r2SCAN meta-GGA run on Cu (copper) (Fm-3m, no. 225), Ge-O pair (Ge on Cu's site and interstitial O), supercell of 108 sites, pair distance 4.02 Å, 1 shared host neighbour, O with 6 neighbouring Cu finished: minimum O-Cu distance = 1.96 Å